First-principles data

Compound, Case, Theory, Remark, Common logarithm of the equilibrium binding constant at 25 °C
aqueous complex formation ([Co(H2O)6]^2+ + HPO4^2- = [Co(HPO4)(H2O)5] + H2O), "ligand, in any protonation state: phosphate", r²SCAN-D4/SMD//B3LYP-D4 with no outer waters, the same calculation in ωB97M-V/SMD missed its lab check; the method's mean absolute error on like measurements is 8.8 log units; a structure keeps a stray imaginary mode, 14.5